DFT results

compound; case; functional; remark; result
clean (110) facet of Mo; "reaction MoO2Br2 → MoO2Br* + Br* at a full inhibitor layer of bis(dimethylamino)dimethylsilane (bound by SiMe2(NMe2)2 → SiC6H17N2* + ½ H2; 2.0 per nm²), in-plane cell area 1.54 nm², pressure of the gas 10 Pa"; transition-state theory on rev-vdW-DF2//r2SCAN+rVV10; "not checked against measurements; from a constrained structure, not a true saddle; the inhibitors move aside, over an unknown barrier; the rate leaves out the wait in a deeper state, so may be far too fast; the top may be a constrained point on the way into the layer; with estimated vibrations"; "log10 of the reverse rate constant in s⁻¹ at 400 °C -12.5; log10 of the reaction probability at 400 °C -0.1"
clean (110) facet of W; "reaction Si2Cl6 → Si(SiCl3)Cl2* + Cl* at a full inhibitor layer of (dimethylamino)trimethylsilane (bound by SiMe3(NMe2) → SiC5H14N* + ½ H2; 2.0 per nm²), in-plane cell area 1.48 nm², pressure of the gas 10 Pa"; transition-state theory on r2SCAN+rVV10; "not checked against measurements; from a constrained structure, not a true saddle; other bonds change too; the inhibitors move aside, over an unknown barrier; the top may be a constrained point on the way into the layer; with estimated vibrations"; log10 of the reverse rate constant in s⁻¹ at 400 °C -18.9
clean TiN(100); "reaction [C2H3O2]* + Mo(MeCp)(CO)2(NO) → [C2H3O2]Mo(MeCp)(CO)(NO)* + CO (Mo(MeCp)(CO)2(NO) = dicarbonyl(methylcyclopentadienyl)(nitrosyl)molybdenum) at a full inhibitor layer of acetic acid (bound by AcOH → C2H3O2* + ½ H2; 5.6 per nm²), in-plane cell area 1.78 nm², pressure of the gas 10 Pa"; transition-state theory on rev-vdW-DF2//r2SCAN+rVV10; "not checked against measurements; a higher saddle may lie on the way; an unconfirmed saddle; other bonds change too; with estimated vibrations"; "log10 of the reverse rate constant in s⁻¹ at 250 °C 9.6; log10 of the reaction probability at 250 °C -27.0"
clean (0001) facet of Ru; "reaction CoCp(CO)2 → Co(C5H5)(CO)* + CO* (CoCp(CO)2 = dicarbonyl(cyclopentadienyl)cobalt) at a full inhibitor layer of bis(dimethylamino)dimethylsilane (bound by SiMe2(NMe2)2 → SiC6H17N2* + ½ H2; 1.9 per nm²), less one molecule per cell,, in-plane cell area 1.57 nm², pressure of the gas 10 Pa"; transition-state theory on optB88-vdW//r2SCAN+rVV10; "not checked against measurements; from a constrained structure, not a true saddle; with estimated vibrations"; "log10 of the reverse rate constant in s⁻¹ at 250 °C 8.4; log10 of the one-way (forward) rate per site in s⁻¹ at 250 °C, with no reverse reaction 4.2"
amorphous HfO2 surface bearing 6.7 OH groups per nm²; "reaction O-H* + Hf(OtBu)4 → O-Hf(OtBu)3* + tBuOH (Hf(OtBu)4 = tetrakis(tert-butoxo)hafnium) at a full inhibitor layer of butylphosphonic acid (bound by BuPO3H2 + OH* → PC4H10O3* + H2O; 3.3 per nm²), less one molecule per cell,, in-plane cell area 1.19 nm², pressure of the gas 10 Pa"; transition-state theory on optB88-vdW//r2SCAN+rVV10; "not checked against measurements; a surface atom is drawn up, over an unknown barrier; an unconfirmed saddle; one patch of a glass that a learned potential made; with estimated vibrations"; "log10 of the reverse rate constant in s⁻¹ at 250 °C 12.0; log10 of the reaction probability at 250 °C -4.2"
amorphous Al2O3 surface bearing 7.2 OH groups per nm²; reaction O-H* + AsH3 → O-AsH2* + H2, in-plane cell area 1.11 nm², pressure of the gas 10 Pa; transition-state theory on r2SCAN+rVV10; "this method missed its lab check on sticking probabilities; a lower path may exist; a product has no bond to the surface, and might desorb; includes a surface proton's move; one patch of a glass that a learned potential made; the slab has a lower form"; log10 of the reverse rate constant in s⁻¹ at 250 °C -0.1